Calculated properties

* TaW₃S₇Se in P3m1, No. 156, -3% biaxial strain in the (0001) plane: GFN1-xTB (tight binding) density of states within about 0.4 eV of the Fermi energy 0.253 states/eV per atom, energy difference ΔE with respect to the unstrained lattice 23.09 meV atom⁻¹, average in-plane normal stress (+ tensile, − compressive) -7.587 GPa
* LuAu3Al7 in R-3c, +1% uniaxial strain along [11-20]: PBE density of states within about 0.4 eV of the Fermi energy 0.199 states/eV per atom, energy difference ΔE with respect to the unstrained lattice 0.695 meV atom⁻¹, uniaxial stress (tension positive) 1.227 GPa
* Hf2TiNiSi8 in Pm: PBEsol density of states within about 0.4 eV of the Fermi energy 0.282 states/eV per atom
* ordered Hf₀.₂₅Ti₀.₇₅Si in Pm, No. 6, Pm order with 40% unlike pairs: r2SCAN+rVV10 density of states within about 0.4 eV of the Fermi energy 0.337 states/eV per atom
* NbW3S8 in P-6m2, at 0.5 GPa: GFN1-xTB (tight binding) density of states within about 0.4 eV of the Fermi energy 0.257 states/eV per atom
* TaNb₂TiCo₈ in P3m1, No. 156: r2SCAN+rVV10 (remark: doubtful) density of states within about 0.4 eV of the Fermi energy 1.272 states/eV per atom, spin polarization near the Fermi level -18.33 %, largest atomic spin magnetic moment 1.675 μ_B
* Pt₃Ag₂Cu₇ in P4̄m2, No. 115: r2SCAN density of states within about 0.4 eV of the Fermi energy 0.353 states/eV per atom
* Mo2V2S7Te in P3m1, -2% biaxial strain in the (0001) plane: PBE+D3(BJ) density of states within about 0.4 eV of the Fermi energy 0.376 states/eV per atom, spin polarization near the Fermi level -16.67 %, largest atomic spin magnetic moment 0.710 μ_B, energy difference ΔE with respect to the unstrained lattice 10.77 meV atom⁻¹, average in-plane normal stress (+ tensile, − compressive) -4.788 GPa
* Ta₂Mo₄Co₇ in R3m, No. 160: PBE density of states within about 0.4 eV of the Fermi energy 1.205 states/eV per atom, spin polarization near the Fermi level -2.04 %, largest atomic spin magnetic moment 0.490 μ_B
* TeSeMoO₉ in Amm2, No. 38: PBEsol (remark: doubtful) density of states within about 0.4 eV of the Fermi energy 0.287 states/eV per atom
* PdAu₄Cu₃Sn₄ in C2/m, No. 12, -1.2% uniaxial strain along [001]: r2SCAN density of states within about 0.4 eV of the Fermi energy 0.316 states/eV per atom, energy difference ΔE with respect to the unstrained lattice 0.717 meV atom⁻¹, uniaxial stress (tension positive) -1.203 GPa
* Fe₆Co₅Ni in Cmmm, No. 65, +1% biaxial strain in the (001) plane, other dimensions held: r2SCAN density of states within about 0.4 eV of the Fermi energy 0.622 states/eV per atom, spin polarization near the Fermi level -56.16 %, largest atomic spin magnetic moment 3.126 μ_B, energy difference ΔE with respect to the unstrained lattice 2.762 meV atom⁻¹, average in-plane normal stress (+ tensile, − compressive) 3.950 GPa
* W₃HfS₈ in P6̄m2, No. 187, -3% biaxial strain in the (0001) plane, other dimensions held: PBE+D3(BJ) density of states within about 0.4 eV of the Fermi energy 0.129 states/eV per atom, energy difference ΔE with respect to the unstrained lattice 30.29 meV atom⁻¹, average in-plane normal stress (+ tensile, − compressive) -9.167 GPa
* TaCo₃ in R3̄m, No. 166, +4.5% uniaxial strain along [0001], other dimensions held: PBE density of states within about 0.4 eV of the Fermi energy 1.223 states/eV per atom, uniaxial stress (tension positive) 17.83 GPa
* ordered W₀.₅Mo₀.₅Al₅ in P312, No. 149: RPBE density of states within about 0.4 eV of the Fermi energy 0.189 states/eV per atom
* Mn₃CuN in P4̄m2, No. 115: PBE density of states within about 0.4 eV of the Fermi energy 0.804 states/eV per atom, largest atomic spin magnetic moment 2.800 μ_B; vs experimental value: Mn3CuN (tetragonal, P4/mmm): ordered moment = 1.12 μB (for Mn, Mn III site, approximate)